Task: estimate the r2SCAN+rVV10 result for the etch step (*N)SiF3 + H2O(g) → *NH + SiF3(OH)(g) (H2O breaking the last Si-N back bond; once the site has reacted with 2 HF; the site also has a dative bond to *NH2) on amorphous Si3N4 with 4.3 NH2 and 4.3 NH per nm² (at the Si that starts bonded to F at 1.61, F at 1.61, F at 1.63, N at 1.73 and N at 2.15 Å, whose 1.73 Å bond breaks, 1.16 nm² cell) (remark: one patch of a glass that a learned potential made; one site of one small amorphous model; the surface is metastable, as it has a lower form).
Answer: transition-state Hirshfeld charge of the reacting oxygen atom -0.19 e and transition-state Hirshfeld charge of the reacting hydrogen atom 0.09 e